crystal; space group; case; theory; remark; result
Ta-terminated (0001) face of θ-TaN; -; ordered monolayer of the thiol C10H5F17S (R-SH → RS* + ½ H2, R = 1H,1H,2H,2H-perfluorodecyl); optB88-vdW on rev-vdW-DF2 geometries; this kind of calculation missed its lab check; most favourable monolayer density in terms of energy per molecule (of 2.69, 3.36 and 3.84) 3.84 molecules/nm²
a Ga dangling bond (backed by two As and one O) near the interface of Al2O3 on cation-terminated In0.5Ga0.5As(001); -; 0.5 Å into the In0.5Ga0.5As from interface 2, the lower cation-terminated (001) face of In0.5Ga0.5As against Al2O3, total charge 0, reaction: among the atoms of Ga-H + H′2, a step that breaks In-H and H-H and forms Ga-H, In-O and H-H; r2SCAN+rVV10; "one path at one site in one model; a more direct path may be much lower; not checked against measurements"; transition-state energy relative to the isolated neutral passivated site and gas-phase H2 0.79 eV
gas-phase dissociative ionization e⁻ + triaz → CH3CHNNNCH(CH3)2⁺ + CH3 + 2 e⁻; -; parent molecule: the neutral radical of the 1,3-diisopropyltriazenido ligand; CCSD(T)//ωB97X-D3(BJ); not checked against measurements; 0 K thermochemical threshold energy 9.31 eV
free-standing 2H-MoS2 monolayer with Pt at the Mo site; -; -; r2SCAN+rVV10; such values missed their lab check; (0/-) defect level below the bottom of the conduction band 0.39 eV
amorphous In-Ga-Zn-O (In:Ga:Zn = 2:3:1); -; "Ga atom (bonded to 6 O; to 5 O without the defect; 2.48 Å from the defect) at an O vacancy holding two H (charge +2; as one H on metal and a hydroxyl; the missing O was bonded to 2 In and 2 Ga; nearest metals Ga at 1.9 Å, Ga at 2.4 Å, In at 2.5 Å, In at 3.0 Å and In at 3.4 Å)"; r2SCAN; "such values missed their lab check; a learned potential made the glass"; "NQCC C_Q for Ga-71 -10.2 MHz; EFG asymmetry parameter η 0.77"
a-Al2O3-coated a-InGaZn4O7; -; "O atom (bonded to 3 In at 2.06 to 2.33 Å; 2.1 Å from the defect's centre; 2.5 Å into the amorphous InGaZn4O7 from the interface) at an O vacancy (charge +2; 1.4 Å into the amorphous InGaZn4O7 from the interface) in a stack"; r2SCAN ΔSCF on HSE06 geometries; "atoms' shifts narrowly missed their lab check; one small model of the interface"; O 1s BE shift (reference: mean peak position inside the amorphous InGaZn4O7, defect absent) 0.24 eV
water molecule added to amorphous gallium–zinc oxide (Ga:Zn = 5:1), either intact or as two hydroxyl groups; -; at a site beside a void where it rests at charge 0 as a whole molecule, with O bonded to Ga at 2.14 Å, Fermi level at the conduction band minimum, against water vapour; DD-PBE0; "a learned potential made the glass; not checked against measurements, and a related check on crystals missed; without dispersion; one site in one model"; defect formation energy, q = 0 -0.13 eV
Ta4N5; I4/m; dissolved Mo, rich limits set by the pure elements or spontaneous vacancies, ignoring other compounds; PBEsol on r2SCAN geometries; not checked against measurements; "activation energy for interstitial diffusion at equilibrium under Ta-rich conditions, referenced to the most stable site 5.34 eV; activation energy for interstitial diffusion at equilibrium under N-rich conditions, referenced to the most stable site 8.07 eV"
adsorbed CH3O on Mo(321) with preadsorbed Cl at 7.2 atoms/nm²; -; 1.11 nm² cell; RPBE//rev-vdW-DF2; the same calculation in rev-vdW-DF2 missed its lab check on clean surfaces; "formation energy taking CH4(g), H2O(g) and H2(g) as reference states 0.63 eV; change in adsorbate binding energy from the clean surface (positive = weakened, negative = strengthened) 0.80 eV"
monoclinic HfO2; P21/c; interstitial Ni, net spin 1 μB at charge +1 and 0 μB at charge 0; HSE06; "a lower electronic state was found; such values missed their lab check"; "Franck–Condon relaxation energy in charge state +1 after a vertical transition from charge state 0 1.73 eV; Franck–Condon relaxation energy in charge state 0 after a vertical transition from charge state +1 2.02 eV"
TiO2; I41/amd; anatase structure, in tension along [110], other stresses relaxed; PBEsol; past the first instability in r2SCAN; "true tensile stress σ at ε = 37.5% 46.1 GPa; true tensile stress σ at ε = 40% 46.5 GPa; true tensile stress σ at ε = 42.5% 46.8 GPa; true tensile stress σ at ε = 45% 46.6 GPa; true tensile stress σ at ε = 47.5% 46.3 GPa; true tensile stress σ at ε = 50% 45.8 GPa"
free-standing 2H-MoSe2 monolayer with Hf at the Se site; -; -; HSE06; "the defect holds the carrier little better than the perfect sheet does; such values missed their lab check"; "(0/-) defect level above the top of the valence band 2.18 eV; (0/-) defect level below the bottom of the conduction band -0.20 eV; vacuum-referenced (0/-1) charge transition level -3.55 eV"